Simulation summary

[DFT-PBEsol] LiTl (Pm-3m), (110) surface plane, 12.1 Å thick film: electron work function = 3.63 eV
[DFT-PBEsol] KLaO6Ti2 (P4/mmm), point defect Cl_O (site 3 of 3), site fraction 1/24: energy of substitution = 3.08 eV